First-principles data

- MgZnSe2 in P-4m2, nickel interstitial, atomically ordered alloy: HSE06 (remark: a lower state may be missing; this method missed its lab check on levels) zero phonon line (hole capture at charge 0) 2.36 eV, relaxation energy (hole capture at charge 0) 0.52 eV, mean phonon energy (hole capture at charge 0) 25 meV, lower bound on the Huang Rhys factor (hole capture at charge 0) 20.9, classical barrier to nonradiative capture (hole capture at charge 0) 1.61 eV, emission peak if radiative (hole capture at charge 0) 1.83 eV
- CuAu-ordered GaAlAs2, iron interstitial, atomically ordered alloy: HSE06 (remark: a lower state may be missing; a charge may not be stable; this method missed its lab check on levels) zero phonon line (electron capture at charge +2) 1.61 eV, relaxation energy (electron capture at charge +2) 0.34 eV, emission peak if radiative (electron capture at charge +2) 1.27 eV, emission width at 300 K (electron capture at charge +2) 0.32 eV
- GaAlSb2 in P-4m2, gallium-site hafnium, atomically ordered alloy: DD-RSH-CAM (remark: this method missed its lab check on levels) zero phonon line (hole capture at charge 0) 0.80 eV, relaxation energy (hole capture at charge 0) 0.07 eV, emission peak if radiative (hole capture at charge 0) 0.73 eV, emission width at 300 K (hole capture at charge 0) 0.14 eV
- Al8SbAs7 in F-43m, Sn on As's site, an ordered alloy, on the 24g site with 4 Al neighbours at a mean 2.47 Å: HSE06 (remark: not checked against measurements) zero phonon line (electron capture at charge 0) 0.91 eV, relaxation energy (electron capture at charge 0) 0.29 eV, mean phonon energy (electron capture at charge 0) 36 meV, lower bound on the Huang Rhys factor (electron capture at charge 0) 8.1, classical barrier to nonradiative capture (electron capture at charge 0) 0.33 eV, emission peak if radiative (electron capture at charge 0) 0.62 eV
- InAlP2 in P-4m2, Ta on In's site: r2SCAN with HSE06 band edges zero phonon line (hole capture at charge 0) 1.20 eV, relaxation energy (hole capture at charge 0) 0.13 eV, emission width at 300 K (hole capture at charge 0) 0.19 eV
- bixbyite scandium(III) oxide, scandium-site rhenium, at the 8a Wyckoff position with 6 O nearest neighbours, average distance 2.12 Å: r2SCAN with HSE06 band edges zero phonon line (electron capture at charge +2) 3.46 eV, relaxation energy (electron capture at charge +2) 0.89 eV, mean phonon energy (electron capture at charge +2) 82 meV, lower bound on the Huang Rhys factor (electron capture at charge +2) 10.9, classical barrier to nonradiative capture (electron capture at charge +2) 1.85 eV, emission width at 300 K (electron capture at charge +2) 0.67 eV
- GaP (gallium(III) phosphide), gallium-site barium: DD-RSH-CAM (remark: this method missed its lab check on levels) zero phonon line (electron capture at charge 0) 1.17 eV, relaxation energy (electron capture at charge 0) 0.29 eV, mean phonon energy (electron capture at charge 0) 32 meV, lower bound on the Huang Rhys factor (electron capture at charge 0) 9.1, classical barrier to nonradiative capture (electron capture at charge 0) 0.65 eV, emission peak if radiative (electron capture at charge 0) 0.87 eV
- luzonite Ga3AlAs4 in P-43m, gallium-site calcium, atomically ordered alloy: r2SCAN with HSE06 band edges (remark: this method missed its lab check on levels) zero phonon line (electron capture at charge 0) 1.45 eV
- Ga3AlP4 in P-43m, interstitial Ni, an ordered alloy: r2SCAN with HSE06 band edges (remark: a lower state may be missing) zero phonon line (electron capture at charge +1) 1.71 eV, relaxation energy (electron capture at charge +1) 0.13 eV, mean phonon energy (electron capture at charge +1) 35 meV, lower bound on the Huang Rhys factor (electron capture at charge +1) 3.8, classical barrier to nonradiative capture (electron capture at charge +1) 4.68 eV, emission width at 300 K (electron capture at charge +1) 0.21 eV
- B-Nb2O5 in C2/c, interstitial Cr: r2SCAN with HSE06 band edges (remark: a lower state may be missing; an unsure finite-size correction) zero phonon line (electron capture at charge +4) 2.31 eV, relaxation energy (electron capture at charge +4) 0.98 eV, mean phonon energy (electron capture at charge +4) 70 meV, lower bound on the Huang Rhys factor (electron capture at charge +4) 14.0, classical barrier to nonradiative capture (electron capture at charge +4) 0.45 eV, emission width at 300 K (electron capture at charge +4) 0.66 eV
- MgZn7Se8 in F-43m, zinc-site hafnium, ordered compound, not a random alloy, Wyckoff site 4b, 4 × Se at d_avg = 2.47 Å: r2SCAN with HSE06 band edges + a polaron self-interaction correction (remark: a lower state may be missing) zero phonon line (hole capture at charge +1) 1.69 eV, relaxation energy (hole capture at charge +1) 0.28 eV, mean phonon energy (hole capture at charge +1) 25 meV, lower bound on the Huang Rhys factor (hole capture at charge +1) 11.1, classical barrier to nonradiative capture (hole capture at charge +1) 1.82 eV, emission width at 300 K (hole capture at charge +1) 0.29 eV
- CdTe (cadmium(II) telluride), platinum interstitial: HSE06 (remark: a lower state may be missing; this method missed its lab check on levels) zero phonon line (electron capture at charge +1) 1.19 eV, relaxation energy (electron capture at charge +1) 0.21 eV, mean phonon energy (electron capture at charge +1) 15 meV, lower bound on the Huang Rhys factor (electron capture at charge +1) 13.7, classical barrier to nonradiative capture (electron capture at charge +1) 1.13 eV, emission peak if radiative (electron capture at charge +1) 0.98 eV
- Ge4SeS3 in P-1, germanium-site chromium, ordered alloy, host site 2i (neighbors: 2 × S, 1 × Se, ⟨d⟩ = 2.48 Å): HSE06 (remark: a charge may not be stable; this method missed its lab check on levels) zero phonon line (hole capture at charge -1) 1.46 eV, relaxation energy (hole capture at charge -1) 0.30 eV, mean phonon energy (hole capture at charge -1) 25 meV, lower bound on the Huang Rhys factor (hole capture at charge -1) 12.2, classical barrier to nonradiative capture (hole capture at charge -1) 1.11 eV, emission peak if radiative (hole capture at charge -1) 1.16 eV
- InAl3P4 in P-43m, aluminum-site magnesium, atomically ordered alloy: DD-RSH-CAM (remark: not converged with the cell's size; this method missed its lab check on levels) zero phonon line (electron capture at charge 0) 2.35 eV, relaxation energy (electron capture at charge 0) 0.20 eV, mean phonon energy (electron capture at charge 0) 37 meV, lower bound on the Huang Rhys factor (electron capture at charge 0) 5.3, classical barrier to nonradiative capture (electron capture at charge 0) 5.92 eV, emission peak if radiative (electron capture at charge 0) 2.15 eV
- MgZn3Se4 in P-43m, zinc-site tungsten, atomically ordered alloy: r2SCAN with HSE06 band edges zero phonon line (hole capture at charge +1) 1.38 eV, relaxation energy (hole capture at charge +1) 0.46 eV, mean phonon energy (hole capture at charge +1) 24 meV, lower bound on the Huang Rhys factor (hole capture at charge +1) 19.0, classical barrier to nonradiative capture (hole capture at charge +1) 0.46 eV, emission width at 300 K (hole capture at charge +1) 0.38 eV
- YAG (Y3Al5O12) in Ia-3d, Be on Al's site, on the 24d site with 4 O neighbours at a mean 1.77 Å: DD-RSH-CAM (remark: this method missed its lab check on levels) zero phonon line (electron capture at charge 0) 5.51 eV, relaxation energy (electron capture at charge 0) 1.90 eV, mean phonon energy (electron capture at charge 0) 66 meV, lower bound on the Huang Rhys factor (electron capture at charge 0) 28.8, classical barrier to nonradiative capture (electron capture at charge 0) 1.71 eV, emission peak if radiative (electron capture at charge 0) 3.61 eV